Cu substituting for Ru at the Σ3 (111)[1-10] symmetric tilt grain boundary in CsCl-type RuAl, one solute atom per 0.62 nm² by r2SCAN meta-GGA (remark: not checked against measurements) => E_seg,min (from a substitutional site in bulk RuAl, negative if bound) 0.17 eV